Computed values

| formula | method | remark | adsorption energy relative to the free atom (negative = bound) [eV] |
|---|---|---|---|
| bismuth adatom on copper (111) | RPBE | the same calculation in r2SCAN+rVV10 missed its lab check on metal adatoms | -2.368 |
| tungsten adatom on ruthenium (0001) | r2SCAN+rVV10 | this method missed its lab check on metal adatoms | -6.839 |